AlGa3Sb2As2 (Amm2) by PBEsol -> highest phonon frequency at q = 0 for the cell used in the calculation 356.9 1/cm, mixing energy relative to Al$_2$SbAs and Ga$_2$SbAs in the Cmmm structure 4.448 meV/atom